Task: estimate the a collision-limit estimate on ωB97M-V//PBE0-D3(BJ) result for the gas-phase reaction SrCp2 → SrCp + Cp (remark: not checked against measurements).
Answer: log10 k$_{∞}$ (s⁻¹), upper bound, 200 °C -23.4, log10 k$_{∞}$ (s⁻¹), upper bound, 300 °C -16.0 and log10 k$_{∞}$ (s⁻¹), upper bound, 400 °C -10.8

Task: estimate the ωB97X-D3(BJ) result for the gas-phase abstraction Ru(C6H6)(chd) + H → Ru(cyclo[CH2CHCHCHCHCH])(C6H6) + H2 (chd: 1,3-cyclohexadiene).
Answer: entropy of activation at 298 K with respect to the free reactants (doublet channel, 1 bar standard state) -104.4 J/(mol K) and ΔE$_{ZPE}$ (doublet TS minus separated reactants) -6.2 kJ mol⁻¹

Task: estimate the LAK + Boltzmann transport with a constant mean free path result for tetragonal Cu$_{2}$As (space group P4/nmm, No. 129) (r2SCAN structure) (remark: not checked against measurements).
Answer: transverse Lorentz-force magnetoresistance Δρ/ρ (mean over three axes, B × MFP = 100 T nm) 1.0 %, transverse Lorentz-force magnetoresistance Δρ/ρ (mean over three axes, B × MFP = 1000 T nm) 30 %, longitudinal orbital MR (three-axis average, field × mean free path = 100 T nm) 0.44 % and longitudinal orbital MR (three-axis average, field × mean free path = 1000 T nm) 13 %

Q: What does ωB97M-V//ωB97X-D3(BJ) give for the CH$_{2}$F⁻ + CHF dissociation channel of gas-phase CH$_{2}$FCHF⁻ (a loose complex of fragments) (parent molecule: 1,2-difluoroethyl radical) (remark: not checked against measurements)?
A: The E$_{diss}$ at 0 K is 5.61 eV.

Q: What does HSE06 on r²SCAN geometries give for a Ga atom (neighbours O at 1.84, 1.86, 1.88 and 1.91 Å; nearest metal Ga at 3.17 Å; 4.32 Å from the defect) at an O vacancy (charge +1; the missing O was bonded to 2 In and 1 Ga; nearest metals In at 1.9 Å, In at 2.0 Å, Ga at 2.3 Å, Ga at 3.6 Å and Ga at 3.6 Å) in amorphous In-Ga oxide (In:Ga = 1:1) (remark: a learned potential made the glass; this form is never the stable one in HSE06)?
A: The s-channel spin population in the atom's projector augmented-wave sphere is 0.005 electrons, the p spin population ρ$_{p}$ inside the atom's PAW sphere is 0.005 electrons and the spin-up minus spin-down d occupation in the atom's PAW sphere is 0.001 electrons.

Task: estimate the r²SCAN on r²SCAN+rVV10 geometries result for an I atom (bonded to Si) of intact adsorbed SiH2I2 on Ir(111) surface with a 1/4 ML (2×2) oxygen overlayer in fcc hollow sites (coverage 0.98 per nm²) (remark: at best metastable, as a reacted form is lower; a charge-transfer final state, so the main line may lie higher).
Answer: q$_{Bader}$(I) with the core hole (hole charge included) 0.04 e and Bader electron gain ΔN of the adsorbate in response to core ionization (overestimates the transferred charge) 0.57

Q: What does LAK on r²SCAN geometries give for an In atom (bonded to 5 O at 2.11 to 2.17 Å) in amorphous In2O3 (defect-free, quenched sample 4) (remark: such values missed their lab check, which had only other elements; a learned potential made the glass)?
A: The C_Q(¹¹⁵In) is 277 MHz.

Task: estimate the CCSD(T) with measured sublimation enthalpies result for the reaction MoOF4(g) + 2/9 (CH3)3CNH2(g) → Mo(s) + 7/9 CF2O(g) + 1/9 CO2(g) + 1/9 N2(g) + 22/9 HF(g).
Answer: Δ$_{r}$H(298 K) 1.39 eV